An O atom (neighbours Ga at 1.86 Å (which has 4 O), Ga at 1.99 Å (5 O), Zn at 2.04 Å (4 O), Zn at 2.47 Å (4 O); 2.45 Å from the defect) at an O vacancy holding one H (charge +1; as H on metal; the missing O was bonded to 1 Ga and 3 Zn; nearest metals Ga at 1.8 Å, Zn at 2.1 Å, Zn at 2.3 Å, Zn at 2.8 Å and Zn at 2.9 Å) in a-InGaZnO4 obtained at a quenching rate of 270 K ps⁻¹ was studied in r2SCAN ΔSCF (remark: not checked against measurements; a learned potential made the glass; without the cell's charged background, about 0.2 eV higher per unit of positive charge), where its O 1s core-level binding energy shift relative to the O average in the defect-free film equals 0.41 eV.